ordered InSb0.25P0.75 (No. 115) was studied in G0W0 from r2SCAN (with r2SCAN's spin-orbit coupling added), where its minimum vertical band gap from one-shot GW with spin-orbit coupling equals 0.59 eV and its calculated offset of the smallest direct gap above the band gap in G0W0 with SOC equals 0.00 eV.
Within r2SCAN+rVV10, ε-Ag3Sn is found to have a volumetric mass density of 9.95 g/cc, a formation energy ΔE_cp relative to the most competing phases of -1 meV atom⁻¹, a cohesive energy of the solid of 3.24 eV/atom and a DOS at the Fermi level of 0.26 per eV per atom. As measured, Ag3Sn (Pmmn) has a density of 9.93 g/cm³ (Cu3Ti type (oP8)).